Relaxed structures from a DFT study of Nb on In's site in InAl3P4 (P-43m)

They can include metastable forms and reference structures, such as a clean host or a free molecule. Learned potentials proposed many of the starting structures, and made any amorphous part.

A periodic cell (Al18In5NbP24, charge +2), relaxed in r2SCAN with forces of up to 0.26 eV/Å left:
48
Lattice="-5.5794 -5.5794 5.5794 -5.5794 5.5794 5.5794 -5.5794 0 -11.1589" pbc="T T T"
Al -8.389 0.068 -8.344
P -7.042 1.475 -7.01
Al -8.338 -2.762 -5.631
In -5.581 -0.005 -5.559
Al -8.354 2.784 -5.515
P -9.757 -4.165 -4.176
P -7.042 -1.474 -4.125
P -9.698 1.437 -4.119
Al -11.203 -2.761 -2.762
Al -8.358 -0.016 -2.785
Al -2.816 -0.043 -2.815
Al -11.094 2.783 -2.777
Al -5.58 2.772 -2.782
P -7.037 -4.126 -1.474
P -9.688 -1.479 -1.468
P -4.143 -1.45 -1.46
P -7.041 1.447 -1.454
P -12.596 1.475 -1.475
P -9.699 4.136 -1.445
Al -8.366 -2.814 -0.004
In -11.133 -0.003 -0.019
In -5.601 -0.005 0.008
Al -8.368 2.778 -0.002
P -1.402 -1.396 1.401
P -9.695 1.446 1.45
P -7.035 4.14 1.435
P -9.696 -4.124 1.466
P -7.045 -1.478 1.461
P -12.589 -1.446 1.452
P -4.145 1.475 1.469
Al -5.534 -2.764 2.754
Al -13.92 -0.042 2.806
Al -8.375 -0.015 2.778
Al -11.158 2.774 2.773
Al -5.644 2.786 2.77
P -9.69 -1.478 4.113
P -4.11 -1.444 4.106
P -7.036 1.438 4.115
P -6.982 -4.167 4.172
In -11.148 -0.007 5.548
Al -8.381 2.782 5.511
Nb -5.581 -5.564 5.582
Al -8.398 -2.761 5.627
In -5.575 0.01 5.574
P -7.044 -1.437 7.044
P -9.694 1.473 7.007
Al -8.348 0.067 8.338
P -9.761 -1.392 9.759

A periodic cell (Al18In5NbP24, atomic moments summing to 1.3 μB), relaxed in r2SCAN with forces of up to 0.18 eV/Å left:
48
Lattice="-5.5794 -5.5794 5.5794 -5.5794 5.5794 5.5794 -5.5794 0 -11.1589" pbc="T T T"
Al -8.37 0.011 -8.367
P -7.034 1.461 -7.032
Al -8.364 -2.784 -5.591
In -5.575 -0.002 -5.584
Al -8.368 2.793 -5.574
P -9.722 -4.141 -4.148
P -7.033 -1.455 -4.128
P -9.699 1.452 -4.123
Al -11.164 -2.785 -2.793
Al -8.364 -0.002 -2.792
Al -2.792 -0.002 -2.794
Al -11.149 2.793 -2.794
Al -5.578 2.788 -2.791
P -7.034 -4.122 -1.459
P -9.697 -1.459 -1.463
P -4.127 -1.456 -1.463
P -12.609 1.462 -1.463
P -7.033 1.453 -1.455
P -9.695 4.125 -1.458
Al -8.368 -2.792 -0.003
In -11.157 -0.003 -0.01
In -5.576 -0.002 0
Al -8.367 2.789 -0.002
P -1.436 -1.432 1.433
P -9.704 1.453 1.45
P -7.038 4.129 1.45
P -9.701 -4.121 1.453
P -12.608 -1.453 1.455
P -7.036 -1.456 1.454
P -4.128 1.462 1.458
Al -5.573 -2.786 2.785
Al -13.944 -0.002 2.787
Al -8.37 -0.001 2.784
Al -11.159 2.788 2.783
Al -5.589 2.794 2.789
P -7.016 -4.141 4.143
P -9.7 -1.457 4.118
P -4.119 -1.452 4.118
P -7.037 1.451 4.12
Nb -5.58 -5.573 5.578
Al -8.372 -2.783 5.586
In -11.156 -0.002 5.573
In -5.576 0.004 5.575
Al -8.367 2.792 5.569
P -7.036 -1.447 7.033
P -9.703 1.46 7.027
Al -8.367 0.012 8.362
P -9.723 -1.431 9.723

A periodic cell (Al18In5NbP24, charge -2, atomic moments summing to 1.9 μB), relaxed in r2SCAN with forces of up to 0.12 eV/Å left:
48
Lattice="-5.5794 -5.5794 5.5794 -5.5794 5.5794 5.5794 -5.5794 0 -11.1589" pbc="T T T"
P -7.048 1.458 -7.039
Al -8.387 -2.824 -5.58
In -5.586 0.006 -5.598
Al -8.379 2.825 -5.597
P -9.699 -4.165 -4.129
P -7.042 -1.45 -4.137
P -9.704 1.476 -4.131
Al -11.149 -2.822 -2.813
Al -5.59 -2.782 -2.793
Al -13.941 -0.016 -2.791
Al -8.374 0.013 -2.807
Al -2.783 0.012 -2.788
Al -11.171 2.824 -2.808
P -9.696 -1.453 -1.468
P -4.127 -1.453 -1.47
P -15.276 -1.41 -1.46
P -12.606 1.451 -1.468
P -7.033 1.461 -1.459
P -9.693 4.124 -1.459
P -7.024 -4.119 -1.443
Al -8.364 -2.778 0
In -11.161 -0.005 -0.013
In -5.572 0.001 0.003
Al -8.37 2.792 -0.002
P -9.711 -4.116 1.44
P -12.609 -1.451 1.463
P -7.031 -1.449 1.462
P -1.467 -1.418 1.46
P -9.707 1.458 1.454
P -4.132 1.457 1.464
P -7.043 4.127 1.451
Al -11.15 -2.782 2.785
Al -5.582 -2.827 2.804
Al -13.953 0.012 2.783
Al -8.358 0.015 2.798
Al -2.794 -0.013 2.785
Al -5.569 2.827 2.806
P -7.033 -4.165 4.119
P -9.691 -1.454 4.123
P -4.127 -1.474 4.122
P -7.033 1.475 4.13
Al -8.347 -2.822 5.571
In -11.146 0.001 5.587
In -5.574 -0.012 5.573
Al -8.36 2.823 5.592
Nb -5.584 5.569 5.582
P -7.024 -1.469 7.024
P -9.686 1.451 7.032

A periodic cell (Al18In5NbP24, charge -1, atomic moments summing to 1.7 μB), relaxed in r2SCAN with forces of up to 0.14 eV/Å left:
48
Lattice="-5.5794 -5.5794 5.5794 -5.5794 5.5794 5.5794 -5.5794 0 -11.1589" pbc="T T T"
P -7.035 1.457 -7.043
Al -8.381 -2.808 -5.583
In -5.576 0.005 -5.591
Al -8.362 2.799 -5.592
P -9.725 -4.159 -4.169
P -7.037 -1.447 -4.136
P -9.699 1.468 -4.13
Al -11.153 -2.813 -2.821
Al -5.585 -2.78 -2.799
Al -13.938 0.005 -2.794
Al -8.367 0.008 -2.799
Al -2.787 0.018 -2.778
Al -11.165 2.801 -2.8
P -7.032 -4.116 -1.458
P -9.697 -1.457 -1.47
P -4.129 -1.454 -1.463
P -15.259 -1.424 -1.463
P -12.609 1.46 -1.464
P -7.032 1.461 -1.457
P -9.693 4.129 -1.467
Al -8.364 -2.776 -0.003
In -11.156 -0.002 -0.016
In -5.576 0.003 0.004
Al -8.368 2.799 -0.002
P -9.7 -4.115 1.449
P -9.704 1.457 1.449
P -12.605 -1.451 1.457
P -7.03 -1.453 1.46
P -1.489 -1.435 1.466
P -4.13 1.465 1.461
P -7.043 4.134 1.457
Al -11.15 -2.78 2.789
Al -5.581 -2.814 2.814
Al -13.949 0.017 2.773
Al -8.364 0.007 2.79
Al -2.8 0.009 2.79
Al -5.575 2.807 2.798
P -9.695 -1.451 4.124
P -4.126 -1.46 4.127
P -7.038 1.467 4.126
P -7.008 -4.16 4.162
Al -8.354 -2.807 5.576
In -11.154 0.002 5.578
In -5.577 0 5.575
Al -8.378 2.795 5.587
Nb -5.587 5.521 5.586
P -7.028 -1.456 7.024
P -9.702 1.452 7.04

A periodic cell (Al18In5NbP24, charge +1, atomic moments summing to 0.7 μB), relaxed in r2SCAN with forces of up to 0.22 eV/Å left:
48
Lattice="-5.5794 -5.5794 5.5794 -5.5794 5.5794 5.5794 -5.5794 0 -11.1589" pbc="T T T"
Al -8.366 0.039 -8.365
P -7.025 1.46 -7.023
P -9.745 4.141 -6.978
Al -8.341 -2.761 -5.615
In -5.564 0 -5.567
Al -8.354 2.776 -5.546
P -9.735 -4.131 -4.183
P -7.032 -1.455 -4.128
P -12.625 -1.438 -4.111
P -9.695 1.44 -4.119
Al -11.18 -2.774 -2.778
Al -8.357 -0.008 -2.785
Al -2.793 -0.023 -2.792
Al -11.122 2.785 -2.788
Al -5.578 2.784 -2.783
P -7.047 -4.119 -1.479
P -9.691 -1.468 -1.466
P -4.133 -1.456 -1.458
P -12.605 1.467 -1.47
P -7.032 1.452 -1.451
P -9.698 4.129 -1.455
Al -8.366 -2.799 -0.003
In -11.146 -0.003 -0.018
In -5.584 -0.004 0.007
Al -8.367 2.786 -0.003
P -9.702 1.451 1.446
P -7.037 4.133 1.446
P -9.689 -4.119 1.47
P -12.599 -1.452 1.45
P -7.04 -1.465 1.457
P -4.134 1.469 1.466
Al -5.557 -2.776 2.771
Al -13.942 -0.024 2.784
Al -8.376 -0.008 2.778
Al -11.158 2.785 2.775
Al -5.616 2.789 2.782
P -9.702 -1.458 4.118
P -4.11 -1.444 4.102
P -7.04 1.44 4.114
P -7.001 -4.132 4.18
Al -8.382 2.774 5.543
Nb -5.581 -5.57 5.582
Al -8.394 -2.761 5.609
In -11.169 -0.001 5.555
In -5.576 0.006 5.575
P -9.713 1.456 7.019
P -6.997 4.139 6.979
Al -8.371 0.038 8.36

A periodic cell (Al36In11NbP48, charge +2), relaxed in r2SCAN:
96
Lattice="5.5794 11.1589 5.5794 5.5794 5.5794 -11.1589 -5.5794 11.1589 -5.5794" pbc="T T T"
Nb 0.003 16.736 -16.733
Al 0.059 13.943 -13.924
P 1.457 15.299 -12.589
Al 2.788 19.528 -11.153
Al 2.775 8.401 -11.099
In 0.006 11.186 -11.147
Al 2.802 13.956 -11.143
In 0.001 16.757 -11.134
P 4.131 9.736 -9.704
P 1.462 12.633 -9.691
P -1.456 15.293 -9.7
P 4.122 15.303 -9.696
P 1.461 18.207 -9.695
P 4.126 20.867 -9.706
Al -0.014 8.396 -8.351
Al -2.767 11.228 -8.392
Al 2.788 11.177 -8.356
Al 0.013 13.976 -8.368
Al 5.57 13.956 -8.378
Al 2.784 16.748 -8.36
Al 5.574 19.53 -8.365
Al 2.794 22.321 -8.378
Al 2.766 5.648 -8.345
Al 5.529 8.4 -8.35
P 4.128 23.795 -7.06
P 4.122 7.052 -7.02
P 1.458 9.714 -7.035
P 7.036 9.69 -7.046
P -1.442 12.631 -7.037
P 4.121 12.637 -7.037
P 1.457 15.299 -7.019
P 7.013 15.303 -7.031
P 4.109 18.218 -7.034
P 7.044 20.849 -7.025
P 1.458 20.879 -7.037
Al 2.807 2.817 -5.593
In 0.012 5.606 -5.573
Al 2.79 8.397 -5.566
In 0.024 11.179 -5.579
In 5.578 11.175 -5.593
Al 8.35 13.945 -5.635
Al -2.77 13.98 -5.629
Al 2.79 13.96 -5.572
In -0.014 16.754 -5.581
In 5.553 16.762 -5.578
Al 2.771 19.541 -5.578
Al -2.767 8.364 -5.519
P -4.192 12.562 -4.191
P 9.764 15.356 -4.176
P 1.467 7.054 -4.118
P -1.431 9.72 -4.124
P 4.141 9.72 -4.123
P 1.463 12.627 -4.117
P 7.06 12.639 -4.134
P -1.467 15.271 -4.123
P 4.122 15.3 -4.122
P 1.444 18.218 -4.098
P 7.014 18.215 -4.116
P 4.099 20.879 -4.115
Al 0.058 2.821 -2.805
Al -2.773 5.571 -2.773
Al 2.801 5.598 -2.792
Al 0.015 8.377 -2.777
Al 5.586 8.381 -2.789
Al -2.767 11.118 -2.767
Al 2.799 11.168 -2.796
Al 0.005 13.948 -2.791
Al 5.579 13.961 -2.807
Al 2.781 16.742 -2.785
Al -0.057 19.525 -2.809
P -1.462 7.054 -1.461
P 4.121 7.057 -1.458
P 1.463 9.723 -1.458
P -1.471 12.626 -1.47
P 4.124 12.637 -1.469
P 1.453 15.287 -1.453
P 7.042 15.298 -1.48
P -1.463 18.185 -1.463
P 1.455 4.155 -1.449
P 4.098 18.217 -1.45
P 1.399 20.936 -1.394
In 0.001 5.619 0
Al 2.78 8.376 -0.009
In -0.001 11.159 -0.001
In 5.58 11.182 -0.026
Al 2.792 13.95 -0.005
In 0 16.734 0
P 4.127 9.724 1.432
P 7.042 12.635 1.434
P 1.463 7.05 1.463
P 1.471 12.625 1.472
P 4.133 15.269 1.465
P 1.464 18.182 1.465
Al 2.775 5.57 2.776
Al 2.77 11.119 2.77
P 4.196 12.557 4.197

A periodic cell (Al36In11NbP48, atomic moments summing to 1.3 μB), relaxed in r2SCAN with forces of up to 0.13 eV/Å left:
96
Lattice="5.5794 11.1589 5.5794 5.5794 5.5794 -11.1589 -5.5794 11.1589 -5.5794" pbc="T T T"
Nb 0.001 16.735 -16.735
P 1.418 18.159 -15.318
Al 0.001 13.955 -13.952
Al 2.782 16.737 -13.955
P 1.455 15.284 -12.612
P 4.113 23.78 -12.622
Al 2.798 8.36 -11.153
In -0.001 11.167 -11.16
Al 2.789 13.95 -11.158
In -0.001 16.747 -11.162
Al 2.788 19.528 -11.158
P 4.125 9.706 -9.705
P 1.46 12.617 -9.699
P -1.451 15.284 -9.708
P 4.126 15.284 -9.705
P 1.459 18.195 -9.698
P 7.042 18.195 -9.694
P 4.129 20.864 -9.708
Al -0.005 8.374 -8.367
Al 5.576 8.362 -8.376
Al -2.798 11.159 -8.363
Al 2.788 11.154 -8.368
Al 0.002 13.95 -8.369
Al 5.58 13.95 -8.368
Al 2.79 16.734 -8.366
Al 8.377 16.737 -8.359
Al 5.581 19.529 -8.367
Al 2.792 22.314 -8.37
P 4.114 7.04 -7.041
P 1.452 9.704 -7.031
P 7.03 9.697 -7.038
P -1.462 12.623 -7.042
P 4.116 12.621 -7.041
P 1.452 15.285 -7.029
P 7.034 15.284 -7.034
P 4.117 18.201 -7.037
P 1.452 20.867 -7.031
P 7.04 20.855 -7.027
P 4.119 23.781 -7.043
Al 2.789 2.793 -5.582
In -0.002 5.587 -5.579
Al -2.796 8.378 -5.577
Al 2.789 8.37 -5.577
In -0.004 11.167 -5.581
In 5.581 11.168 -5.582
Al -2.8 13.942 -5.582
Al 2.79 13.951 -5.576
Al 8.374 13.957 -5.577
In -0.003 16.748 -5.577
In 5.582 16.747 -5.58
Al 2.787 19.533 -5.576
P 9.743 15.32 -4.16
P 1.459 7.038 -4.119
P -1.455 9.707 -4.125
P 4.129 9.705 -4.128
P 1.46 12.616 -4.12
P 7.042 12.621 -4.12
P -1.459 15.277 -4.13
P 4.126 15.289 -4.126
P 1.458 18.2 -4.114
P 7.033 18.201 -4.117
P 4.119 20.87 -4.123
Al 0.006 2.782 -2.782
Al 2.79 5.575 -2.792
Al -0.001 8.372 -2.791
Al 5.581 8.371 -2.789
Al 2.791 11.154 -2.789
Al -0.001 13.949 -2.791
Al 5.581 13.954 -2.791
Al -2.79 16.73 -2.79
Al 2.788 16.735 -2.785
Al 8.373 16.738 -2.799
Al -0.001 19.536 -2.782
P 1.454 4.128 -1.455
P -1.463 7.041 -1.463
P 4.116 7.041 -1.462
P 1.453 9.704 -1.453
P -1.466 12.62 -1.465
P 4.119 12.621 -1.462
P 7.036 15.291 -1.459
P 4.113 18.203 -1.457
P 1.45 15.283 -1.449
P 1.416 20.901 -1.415
In -0.001 5.586 -0.001
Al 2.79 8.372 0.003
In -0.001 11.167 -0.001
In 5.576 11.167 0.003
Al 2.79 13.949 0.004
In -0.001 16.753 0.001
P 1.461 7.037 1.462
P 4.125 9.705 1.456
P 7.041 12.619 1.456
P 4.13 15.276 1.461
P 1.463 18.198 1.464
Al 2.789 16.73 2.791
P 4.164 12.577 4.163

A periodic cell (Al36In11NbP48, charge -1, atomic moments summing to 1.6 μB), relaxed in r2SCAN:
96
Lattice="5.5794 11.1589 5.5794 5.5794 5.5794 -11.1589 -5.5794 11.1589 -5.5794" pbc="T T T"
Al 2.788 22.305 -13.946
P 1.455 15.279 -12.621
P 4.116 18.191 -12.619
P 4.113 23.775 -12.621
Al 2.78 13.947 -11.163
In 0.003 16.741 -11.173
In 5.574 16.743 -11.161
Al 2.792 19.525 -11.16
In 5.579 22.332 -11.156
Al 2.788 8.361 -11.149
P 4.122 9.704 -9.702
P 1.455 12.612 -9.7
P 7.036 12.611 -9.699
P -1.452 15.283 -9.711
P 4.123 15.274 -9.706
P 1.458 18.194 -9.699
P 7.031 18.191 -9.701
P 4.128 20.86 -9.704
P 7.045 23.763 -9.691
Al 5.594 8.35 -8.398
Al 2.786 11.148 -8.372
Al -0.007 13.941 -8.371
Al 5.579 13.945 -8.364
Al 2.786 16.727 -8.369
Al 8.369 16.734 -8.361
Al 5.583 19.528 -8.364
Al 2.794 22.313 -8.364
Al 8.364 22.297 -8.365
Al 5.581 25.12 -8.396
P 4.12 7.037 -7.05
P 1.448 9.702 -7.034
P 7.028 9.694 -7.034
P -1.467 12.616 -7.039
P 4.115 12.612 -7.037
P 1.448 15.276 -7.032
P 7.033 15.275 -7.033
P 4.112 18.196 -7.04
P 9.679 18.213 -7.044
P 1.451 20.862 -7.029
P 7.025 20.861 -7.016
P 4.12 23.78 -7.043
Al -2.809 8.378 -5.569
Al 2.786 8.358 -5.587
In -0.009 11.16 -5.576
In 5.586 11.162 -5.577
Al -2.811 13.931 -5.563
Al 2.79 13.948 -5.575
Al 8.385 13.963 -5.562
In 0 16.74 -5.571
In 5.584 16.742 -5.582
Al 2.786 19.527 -5.572
In 5.558 22.32 -5.574
Al 2.789 25.094 -5.575
P -4.157 12.561 -4.162
P 9.76 15.305 -4.162
P 1.458 7.031 -4.121
P -1.456 9.699 -4.123
P 4.123 9.697 -4.133
P 1.458 12.615 -4.118
P 7.043 12.617 -4.118
P -1.458 15.275 -4.126
P 4.127 15.283 -4.123
P 1.458 18.193 -4.112
P 7.035 18.189 -4.114
P 4.12 20.853 -4.113
Al 0.002 2.782 -2.786
Al 2.79 5.569 -2.792
Al -0.001 8.368 -2.796
Al 5.579 8.368 -2.789
Al 2.788 11.147 -2.791
Al -2.813 11.155 -2.817
Al -0.005 13.945 -2.784
Al 5.583 13.947 -2.786
Al 2.792 16.731 -2.78
Al 8.387 16.711 -2.814
Al 0.017 19.54 -2.765
Al 5.576 19.512 -2.785
Al 2.771 22.288 -2.768
P 1.458 4.124 -1.456
P -1.463 7.035 -1.462
P 4.12 7.034 -1.458
P 4.114 12.614 -1.46
P 7.047 15.274 -1.458
P 4.116 18.192 -1.451
P 1.455 9.695 -1.45
P 1.45 15.278 -1.446
P 1.429 20.878 -1.387
In -0.003 5.576 -0.002
Al 2.795 8.367 0.008
In 5.575 11.162 0.011
Al 2.789 13.946 0.01
In 5.585 16.731 -0.012
P 4.126 9.697 1.465
P 7.043 12.607 1.464
P 4.133 15.28 1.455
Nb 5.536 11.191 5.533

A periodic cell (Al36In11NbP48, charge +1, atomic moments summing to 0.7 μB), relaxed in r2SCAN:
96
Lattice="5.5794 11.1589 5.5794 5.5794 5.5794 -11.1589 -5.5794 11.1589 -5.5794" pbc="T T T"
Nb 0.003 16.731 -16.733
Al 0.031 13.943 -13.934
P 1.456 15.291 -12.602
Al -2.777 13.96 -11.17
Al 2.797 13.953 -11.15
Al 2.787 19.526 -11.157
In 5.579 22.317 -11.157
Al 2.78 8.386 -11.124
In -0.002 11.172 -11.146
In 0.001 16.75 -11.148
P 4.126 9.724 -9.702
P 1.458 12.627 -9.697
P 7.04 12.622 -9.696
P -1.455 15.288 -9.705
P 4.125 15.294 -9.7
P 1.46 18.2 -9.697
P 7.053 18.198 -9.682
P 4.127 20.86 -9.705
P 7.042 23.763 -9.693
Al 2.789 5.614 -8.367
Al -0.011 8.38 -8.356
Al 5.552 8.384 -8.36
Al 8.361 11.15 -8.375
Al -2.791 11.195 -8.368
Al 2.785 11.167 -8.363
Al 0.006 13.963 -8.369
Al 5.576 13.953 -8.373
Al 2.786 16.74 -8.363
Al 8.373 16.714 -8.364
Al 5.578 19.528 -8.363
Al 2.792 22.312 -8.373
P 4.12 7.044 -7.03
P 1.454 9.708 -7.034
P 7.033 9.695 -7.041
P -1.451 12.624 -7.038
P 4.118 12.628 -7.04
P 1.455 15.29 -7.025
P 7.022 15.294 -7.03
P 4.111 18.209 -7.033
P 9.765 18.17 -6.966
P 1.455 20.868 -7.033
P 7.037 20.856 -7.025
P 4.126 23.779 -7.05
In 0.011 5.591 -5.579
Al 2.788 8.382 -5.572
In 0.012 11.172 -5.579
In 5.577 11.168 -5.59
Al 8.356 13.941 -5.607
Al -2.778 13.967 -5.606
Al 2.79 13.953 -5.575
In -0.008 16.749 -5.58
In 5.564 16.752 -5.577
Al 2.776 19.532 -5.572
Al -2.775 8.361 -5.545
P -4.181 12.596 -4.186
P 9.754 15.311 -4.177
P 1.462 7.045 -4.12
P -1.442 9.713 -4.124
P 4.134 9.71 -4.126
P 1.462 12.621 -4.118
P 7.048 12.62 -4.128
P -1.459 15.278 -4.124
P 4.124 15.289 -4.123
P 1.45 18.201 -4.106
P 7.023 18.204 -4.116
P 4.1 20.872 -4.108
Al 0.033 2.803 -2.796
Al -2.78 5.57 -2.779
Al 2.797 5.588 -2.792
Al 0.008 8.373 -2.783
Al 5.583 8.374 -2.789
Al -2.791 11.136 -2.79
Al 2.795 11.16 -2.793
Al 0.002 13.947 -2.791
Al 5.582 13.951 -2.8
Al 2.785 16.733 -2.784
Al -0.029 19.525 -2.798
P 1.457 4.143 -1.455
P -1.461 7.047 -1.461
P 4.12 7.049 -1.459
P 1.458 9.714 -1.454
P -1.473 12.62 -1.472
P 4.123 12.627 -1.465
P 1.452 15.281 -1.45
P 7.047 15.291 -1.476
P -1.464 18.186 -1.463
P 4.109 18.201 -1.452
P 1.407 20.891 -1.395
In 0.001 5.601 0
Al 2.784 8.373 -0.002
In 0 11.164 0.001
In 5.58 11.172 -0.013
Al 2.792 13.947 0.001
P 4.127 9.714 1.444
P 7.041 12.625 1.445
P 4.133 15.272 1.46

A periodic cell (Al18In5NbP24, charge +2), relaxed in HSE06:
48
Lattice="-5.5794 -5.5794 5.5794 -5.5794 5.5794 5.5794 -5.5794 0 -11.1589" pbc="T T T"
Al -8.382 0.068 -8.35
P -7.043 1.475 -7.006
Al -8.341 -2.766 -5.635
In -5.584 -0.003 -5.554
Al -8.358 2.791 -5.517
P -9.769 -4.176 -4.188
P -7.046 -1.478 -4.126
P -9.698 1.438 -4.122
Al -11.207 -2.766 -2.765
Al -8.36 -0.016 -2.786
Al -2.81 -0.046 -2.809
Al -11.092 2.79 -2.782
Al -5.579 2.771 -2.78
P -7.041 -4.129 -1.479
P -9.69 -1.484 -1.47
P -4.148 -1.448 -1.457
P -7.039 1.443 -1.452
P -12.592 1.475 -1.479
P -9.703 4.14 -1.44
Al -8.367 -2.818 -0.003
In -11.132 -0.004 -0.025
In -5.6 -0.004 0.014
Al -8.367 2.779 -0.003
P -12.585 -1.446 1.449
P -1.387 -1.381 1.384
P -9.696 1.443 1.446
P -7.031 4.142 1.431
P -9.694 -4.128 1.472
P -7.043 -1.482 1.462
P -4.146 1.476 1.473
Al -5.53 -2.767 2.758
Al -13.925 -0.046 2.801
Al -8.374 -0.016 2.778
Al -11.158 2.771 2.771
Al -5.644 2.792 2.775
P -9.687 -1.48 4.117
P -4.11 -1.439 4.105
P -7.036 1.438 4.115
P -6.967 -4.178 4.185
In -11.147 -0.004 5.544
Al -8.377 2.788 5.511
Nb -5.583 -5.558 5.583
Al -8.394 -2.766 5.63
In -5.576 0.009 5.574
P -7.045 -1.434 7.046
P -9.693 1.473 7.004
Al -8.354 0.067 8.344
P -9.779 -1.374 9.775

A periodic cell (Al18In5NbP24, charge +1, net moment 1 μB), relaxed in HSE06 with forces of up to 0.14 eV/Å left:
48
Lattice="-5.5794 -5.5794 5.5794 -5.5794 5.5794 5.5794 -5.5794 0 -11.1589" pbc="T T T"
Al -8.355 0.035 -8.38
P -7.031 1.459 -7.022
P -9.772 4.159 -6.958
Al -8.35 -2.774 -5.617
In -5.565 0.003 -5.565
Al -8.362 2.788 -5.553
P -9.76 -4.142 -4.201
P -7.039 -1.46 -4.135
P -9.695 1.442 -4.126
Al -11.187 -2.78 -2.786
Al -8.363 -0.009 -2.788
Al -2.781 -0.022 -2.777
Al -11.119 2.793 -2.796
Al -5.572 2.783 -2.782
P -7.056 -4.126 -1.483
P -9.7 -1.472 -1.469
P -4.138 -1.456 -1.458
P -12.599 1.469 -1.476
P -7.033 1.45 -1.456
P -9.697 4.134 -1.453
Al -8.368 -2.8 -0.003
In -11.147 -0.002 -0.017
In -5.585 -0.001 0.009
Al -8.366 2.786 -0.003
P -9.701 1.451 1.448
P -7.035 4.136 1.446
P -9.68 -4.126 1.477
P -12.597 -1.455 1.45
P -7.034 -1.472 1.46
P -4.137 1.471 1.47
Al -5.55 -2.781 2.78
Al -13.953 -0.022 2.768
Al -8.371 -0.009 2.78
Al -11.164 2.783 2.773
Al -5.617 2.795 2.79
P -9.693 -1.462 4.126
P -4.102 -1.437 4.102
P -7.041 1.442 4.12
P -6.977 -4.144 4.196
Al -8.375 2.786 5.547
Nb -5.583 -5.564 5.583
Al -8.383 -2.774 5.611
In -11.166 0.002 5.554
In -5.577 0.001 5.574
P -9.706 1.457 7.018
P -6.972 4.154 6.958
P -7.053 -1.433 7.051
Al -8.381 0.034 8.375

A periodic cell (Al18In5NbP24, net moment 2 μB), relaxed in HSE06:
48
Lattice="-5.5794 -5.5794 5.5794 -5.5794 5.5794 5.5794 -5.5794 0 -11.1589" pbc="T T T"
P -7.038 1.462 -7.036
Al -8.372 -2.791 -5.59
In -5.577 0.002 -5.587
Al -8.376 2.798 -5.581
P -9.735 -4.152 -4.162
P -7.035 -1.457 -4.133
P -9.702 1.455 -4.128
Al -11.162 -2.792 -2.8
Al -8.369 -0.002 -2.796
Al -2.781 0.003 -2.785
Al -11.154 2.799 -2.801
P -7.04 -4.126 -1.462
P -9.703 -1.459 -1.462
P -4.12 -1.459 -1.463
P -12.608 1.462 -1.463
P -7.033 1.452 -1.46
P -9.698 4.126 -1.46
Al -8.367 -2.791 -0.002
In -11.158 0 -0.006
In -5.572 -0.001 -0.004
Al -8.367 2.79 -0.003
P -1.421 -1.42 1.419
P -9.697 -4.127 1.454
P -12.612 -1.456 1.455
P -7.03 -1.457 1.454
P -9.7 1.454 1.455
P -4.127 1.463 1.458
P -7.037 4.127 1.453
Al -11.155 -2.791 2.787
Al -5.574 -2.792 2.793
Al -13.954 0.002 2.777
Al -8.366 -0.003 2.789
Al -2.784 0.006 2.782
Al -11.161 2.789 2.785
Al -5.582 2.8 2.795
P -9.7 -1.458 4.127
P -4.119 -1.448 4.117
P -7.035 1.456 4.12
P -7 -4.153 4.157
Nb -5.579 -5.571 5.58
Al -8.363 -2.791 5.583
In -11.158 0.002 5.577
In -5.578 0.002 5.575
Al -8.361 2.796 5.577
P -7.038 -1.447 7.036
P -9.701 1.46 7.03
Al -8.373 0.007 8.37
P -9.737 -1.417 9.737

A periodic cell (Al18In5NbP24, charge -1, net moment 3 μB), relaxed in HSE06:
48
Lattice="-5.5794 -5.5794 5.5794 -5.5794 5.5794 5.5794 -5.5794 0 -11.1589" pbc="T T T"
P -9.701 -1.444 -7.035
P -7.033 1.457 -7.042
Al -8.396 -2.818 -5.586
In -5.575 0.005 -5.591
Al -8.373 2.802 -5.601
P -9.732 -4.17 -4.175
P -7.044 -1.452 -4.146
P -9.701 1.468 -4.13
Al -11.156 -2.822 -2.837
Al -5.59 -2.775 -2.797
Al -13.952 0.01 -2.781
Al -8.372 0.004 -2.8
Al -2.779 0.022 -2.774
Al -11.17 2.804 -2.804
P -7.039 -4.116 -1.457
P -9.713 -1.461 -1.475
P -4.123 -1.457 -1.462
P -15.274 -1.414 -1.454
P -12.603 1.458 -1.458
P -7.03 1.462 -1.465
P -9.695 4.128 -1.467
Al -8.366 -2.767 -0.003
In -11.153 -0.001 -0.007
In -5.576 0 -0.001
Al -8.367 2.798 -0.005
P -9.695 -4.115 1.449
P -12.611 -1.456 1.453
P -7.017 -1.46 1.467
P -1.47 -1.424 1.456
P -9.701 1.463 1.458
P -4.132 1.463 1.455
P -7.042 4.129 1.46
Al -11.146 -2.775 2.787
Al -5.576 -2.824 2.83
Al -13.955 0.021 2.766
Al -8.361 0.003 2.791
Al -2.787 0.01 2.777
Al -5.567 2.809 2.802
P -9.688 -1.455 4.135
P -7.039 1.469 4.125
P -7 -4.169 4.167
Al -8.337 -2.816 5.579
In -11.159 0 5.579
In -5.579 0 5.575
Al -8.368 2.8 5.596
Nb -5.585 5.526 5.584
P -7.034 -1.442 7.031
P -9.707 1.452 7.034
